Calculated properties

crystal	system	theory	remark	result
aminated m-HfO2(001) carrying 3.8 μ2-NH2 and 3.8 μ2-OH per nm²	band of the antisymmetric N-H stretch of NH2 bonded to two Hf (one mode per cell) at the reacting site before the step N-H* + SiMe3(NMe2) → N-SiMe3* + HNMe2, 1.1 nm² cell	GGA-PBEsol	such values missed their lab check in r2SCAN+rVV10	harmonic frequency ω 3483 1/cm
monoclinic arsenic triselenide	As-site Ni, on the 4e site with 3 Se neighbours at a mean 2.42 Å	r2SCAN+rVV10 with HSE06 band edges	such peaks were too low in GaN; this method missed its lab check on levels	luminescence band maximum for radiative capture of an electron by the defect with charge 0 1.08 eV
clean β-Ga2O3(010) surface	etch step *OH + *OH → *O + H2O(g) (H2O forming from OH and a neighbouring OH; once the site has reacted with 2 HF), 1.37 nm² cell	RPBE//r2SCAN+rVV10	not checked against measurements; a better way to the gas may need less; the product is barely a minimum; the surface is metastable, as it has a lower form	desorption energy of the gas-phase product 0.55 eV
step Al(CH3)2ClI* + ZrI3* → Zr(CH3)I3* + Al(CH3)ClI* on ZrAl3(110) (D0_23 structure, Al-terminated)	-	RPBE//rev-vdW-DF2	the barrier may be too low, as DFT didn't follow the whole path	activation energy relative to the separately adsorbed reactants 1.32 eV